Simulation summary

clean (0001)-oriented α-Al2O3 surface, surface Al atom (bonded to 3 O, and to N of the adsorbate; 0.3 Å above the adsorbate-free surface's top heavy atom) beside the adsorbed product of the step SiMe2(NMe2)2 → SiMe2(NMe2)* + NMe2*, 0.73 nm⁻² coverage
functional: HSE06 ΔSCF on r2SCAN+rVV10 geometries
remark: its lab check passed, but had no case like this; the product may have lower forms
ΔBE(Al 2p3/2) vs. the substrate peak: -0.44 eV